DFT results

LAK on r2SCAN geometries gives a Zn atom (bonded to 5 O; 3.44 Å from the defect) at an O vacancy holding one H (charge -1; as H on metal; the missing O was bonded to 3 Ga; nearest metals Ga at 1.8 Å, Ga at 2.4 Å, Ga at 2.5 Å, Ga at 2.6 Å and Zn at 3.0 Å) in amorphous Ga-Zn-O with Ga:Zn = 2:1 (remark: such values missed their lab check; a learned potential made the glass; metals trap two of the electrons, and in HSE06 such forms are almost never as stable as charge +1) a ⁶⁷Zn quadrupolar coupling constant C_Q of 28.2 MHz.
r2SCAN meta-GGA predicts that a Zn atom (bonded to 4 O at 1.93 to 2.04 Å) (the higher in coupling of 2 such) in amorphous In-Zn oxide (In:Zn = 1:3) (defect-free, quenched sample 4) (remark: such values missed their lab check; a learned potential made the glass) has a ⁶⁷Zn quadrupolar coupling constant C_Q of 22.4 MHz and an EFG tensor asymmetry of 0.77.
LAK on r2SCAN geometries gives a Zn atom (bonded to 4 O; 3.71 Å from the defect) at interstitial H (charge -1; as H on metal; nearest metals In at 1.9 Å, In at 2.0 Å, Zn at 3.3 Å, Zn at 3.3 Å and Ga at 3.3 Å) in amorphous InGaZnO4 (remark: such values missed their lab check; a learned potential made the glass; usually not the lowest form at this charge) a ⁶⁷Zn quadrupolar coupling constant C_Q of -20.8 MHz.
HSE06 on r2SCAN geometries gives a Zn atom (bonded to 4 O; 2.25 Å from the defect) at an O vacancy (charge +2; the missing O was bonded to 2 In and 2 Zn; nearest metals In at 2.2 Å, Zn at 2.2 Å, Zn at 2.2 Å, In at 2.3 Å and Zn at 3.6 Å) in amorphous phase of In-Ga-Zn-O with 5:1:6 cation stoichiometry (remark: such values missed their lab check; a learned potential made the glass; includes a lasting rearrangement of the glass) a ⁶⁷Zn quadrupolar coupling constant C_Q of 21.6 MHz.
HSE06 on r2SCAN geometries gives a Zn atom (bonded to 5 O; 3.87 Å from the defect) at an O vacancy holding two H (charge 0; as two H on metals; the missing O was bonded to 4 Zn; nearest metals Zn at 1.7 Å, Zn at 1.8 Å, Zn at 2.8 Å, Zn at 2.9 Å and Zn at 3.7 Å) in amorphous Ga-Zn-O with Ga:Zn = 1:5 (remark: such values missed their lab check; a learned potential made the glass; the sign means little, as η is near 1) a ⁶⁷Zn quadrupolar coupling constant C_Q of -17.3 MHz.
r2SCAN meta-GGA predicts that a Zn atom (bonded to 4 O; 3.45 Å from the defect) at an O vacancy (charge +2; the missing O was bonded to 3 In; nearest metals In at 2.2 Å, In at 2.4 Å, In at 2.6 Å, In at 3.2 Å and Zn at 3.3 Å) in amorphous In-Zn-O with In:Zn = 2:1 (remark: such values missed their lab check; a learned potential made the glass) has a ⁶⁷Zn quadrupolar coupling constant C_Q of 26.7 MHz and an EFG tensor asymmetry of 0.63.
r2SCAN with semicore states gives a Zn atom (bonded to 4 O at 1.91 to 1.99 Å) in amorphous phase of In-Ga-Zn-O with 1:3:6 cation stoichiometry (pristine, quenched model 2) (remark: such values missed their lab check; a learned potential made the glass) a ⁶⁷Zn quadrupolar coupling constant C_Q of -13.8 MHz.
LAK on r2SCAN geometries predicts that a Zn atom (bonded to 4 O at 1.86 to 2.08 Å) in amorphous phase of In-Ga-Zn-O with 1:1:4 cation stoichiometry (pristine, quenched model 1) (remark: such values missed their lab check; a learned potential made the glass) has a ⁶⁷Zn quadrupolar coupling constant C_Q of -24.9 MHz.
r2SCAN meta-GGA gives a Zn atom (bonded to 4 O at 1.91 to 2.02 Å) in amorphous phase of In-Ga-Zn-O with 2:1:2 cation stoichiometry (pristine, quenched model 2) (remark: such values missed their lab check; a learned potential made the glass) a ⁶⁷Zn quadrupolar coupling constant C_Q of 26.0 MHz and an EFG tensor asymmetry of 0.38.
LAK on r2SCAN geometries predicts that a Zn atom (bonded to 4 O; 3.41 Å from the defect) at interstitial H (charge +1; as a hydroxyl; nearest metals Ga at 2.4 Å, In at 2.5 Å, Ga at 2.7 Å, Ga at 2.8 Å and In at 3.2 Å) in amorphous phase of In-Ga-Zn-O with 2:2:1 cation stoichiometry (remark: such values missed their lab check; a learned potential made the glass) has a ⁶⁷Zn quadrupolar coupling constant C_Q of 23.1 MHz.
HSE06 on r2SCAN geometries predicts that a Zn atom (bonded to 4 O at 2.01 to 2.15 Å) in amorphous Ga-Zn oxide (Ga:Zn = 5:1) (defect-free, quenched sample 1) (remark: such values missed their lab check; a learned potential made the glass; the sign means little, as η is near 1) has a ⁶⁷Zn quadrupolar coupling constant C_Q of -16.1 MHz.
r2SCAN meta-GGA predicts that a Zn atom (bonded to 4 O; 3.30 Å from the defect) at an O vacancy holding two H (charge +2; as one H on metal and a hydroxyl; the missing O was bonded to 1 In and 3 Zn; nearest metals Zn at 1.9 Å, Zn at 2.2 Å, In at 2.3 Å, Zn at 2.8 Å and Zn at 3.1 Å) in amorphous In-Zn-O with In:Zn = 1:5 (remark: such values missed their lab check; a learned potential made the glass) has a ⁶⁷Zn quadrupolar coupling constant C_Q of 25.6 MHz and an EFG tensor asymmetry of 0.88.
HSE06 on r2SCAN geometries gives a Zn atom (bonded to 3 O; to 4 O without the defect; 2.62 Å from the defect) at an O vacancy holding one H (charge -1; as H on metal; the missing O was bonded to 1 Ga and 2 Zn; nearest metals Ga at 1.8 Å, Zn at 2.0 Å, Zn at 2.6 Å, Zn at 3.2 Å and Zn at 3.7 Å) in amorphous In-Ga-Zn oxide (In:Ga:Zn = 1:1:2) (remark: such values missed their lab check; a learned potential made the glass; it may ionize in a larger cell; metals trap two of the electrons, and in HSE06 such forms are almost never as stable as charge +1; includes a lasting rearrangement of the glass) a ⁶⁷Zn quadrupolar coupling constant C_Q of 48.8 MHz.
LAK on r2SCAN geometries gives a Zn atom (bonded to 3 O; to 4 O without the defect; 1.75 Å from the defect) at an O vacancy (charge 0; the missing O was bonded to 2 In and 1 Zn; nearest metals In at 1.7 Å, Zn at 1.7 Å, In at 1.8 Å, Zn at 3.4 Å and Zn at 3.5 Å) in amorphous In-Zn-O with In:Zn = 1:1 (remark: such values missed their lab check; a learned potential made the glass) a ⁶⁷Zn quadrupolar coupling constant C_Q of 31.4 MHz.
r2SCAN meta-GGA gives a Zn atom (bonded to 4 O at 1.92 to 2.07 Å) in amorphous phase of In-Ga-Zn-O with 4:2:3 cation stoichiometry (pristine, quenched model 5) (remark: such values missed their lab check; a learned potential made the glass) a ⁶⁷Zn quadrupolar coupling constant C_Q of -24.3 MHz and an EFG tensor asymmetry of 0.42.
LAK on r2SCAN geometries predicts that a Zn atom (with a share of the trapped electrons; neighbours O at 1.97, 1.97 and 2.20 Å; nearest metal Zn at 2.47 Å; 3.68 Å from the defect) at interstitial H (charge -1; as a hydroxyl; nearest metals Ga at 2.5 Å, Ga at 2.6 Å, Ga at 2.6 Å, In at 2.7 Å and Ga at 3.4 Å) in amorphous phase of In-Ga-Zn-O with 1:2:1 cation stoichiometry (remark: such values missed their lab check; a learned potential made the glass; metals trap two of the electrons, and in HSE06 such forms are almost never as stable as charge +1; includes a lasting rearrangement of the glass) has a ⁶⁷Zn quadrupolar coupling constant C_Q of 23.8 MHz and an EFG tensor asymmetry of 0.52.